gaseous IrCp(NCMe) (name: (acetonitrile)(cyclopentadienyl)iridium) was studied in ωB97M-V//ωB97X-D3(BJ), where its N 2p contribution to the orbital from which the electron is removed in vertical ionisation equals 34 %, its Ir 5d contribution to the orbital from which the electron is removed in vertical ionisation equals 34 % and its C 2p contribution to the orbital from which the electron is removed in vertical ionisation equals 25 %.